First-principles data

At the WC level, GaKSe2 (C2/c) shows a hole mass (harmonic mean over directions) of 0.996 m_e.
At the HSE06+D3(BJ) level, PtSnS2Te2 (P2/m) (uniaxially strained by -3.6% along [100]) shows a lowest optical phonon at the zone centre (negative if imaginary) of 83.41 cm⁻¹.
According to r2SCAN, AlGaCu2OSe3 (P1) (keeping the Cu2InAlOSe3 lattice) (remark: without LO-TO splitting) has a highest zone-center phonon frequency of 725 cm⁻¹.
At the SCAN level, AlPt3 (P-6m2) shows a volume of 14.6 Å³ per atom.
According to PBEsol, Sr2PbS3 (P-3m1) has a lowest optical phonon at the zone centre (negative if imaginary) of 50.93 cm⁻¹.
At the r²SCAN+D3(BJ)-ATM level, Mg2SO (Cmmm) (sheared by +3.6% between the [010] and [100] axes) (remark: without LO-TO splitting) shows a highest zone-center phonon frequency of 556 cm⁻¹.
According to rVV10, In2GeSb2Te7 (P-3m1) has an elastic constant C44 of 12.45 GPa and a Poisson's ratio (Hill average) of 0.320.
According to MS-PBEl, Zn2Be2STe3 (Pmm2) has a formation energy of -0.48 eV per atom.
According to r²SCAN+SOC, RuTa5 (P4/mmm) has a formation energy of -0.21 eV per atom.
According to SCAN+rVV10, Cr2V (I4/mmm) has a density of states within about 0.2 eV of the Fermi level of 0.466 states/eV per atom and a mean Fermi velocity of 5.620 10⁵ m/s.
At the PBEsol level, CdCa2O3 (Immm) shows a highest zone-centre vibration of the computed cell of 722.6 cm⁻¹.
At the LDA (VWN) level, Hf2MgC (R-3m) shows a theoretical band gap of 0.00 eV.
At the PBEsol level, Nb5V2 (R-3m) shows a volume of 16.3 Å³ per atom.
According to WC, MgCd2S3 (P3m1) has a hole mass (harmonic mean over directions) of 0.392 m_e.
According to HSE06, MnP-type WP (Pnma) (+2% biaxial strain in the (010) plane, other dimensions held) has a theoretical band gap of 0.00 eV. In the lab, unstrained WP (B31, Pnma) shows a band gap of 0 eV (a metal, no gap).
According to EV93, BeLiAs (P63/mmc) has a density of states within about 0.2 eV of the Fermi level of 0.104 states/eV per atom.